First-principles data

crystal, symmetry, method, mean Bader basin volume (Mg) [Å³], mean Bader basin volume (Zn) [Å³], mean Bader basin volume (Bi) [Å³]
BiZnMg3, P21/m, r2SCAN, 8.6, 33.2, 55.9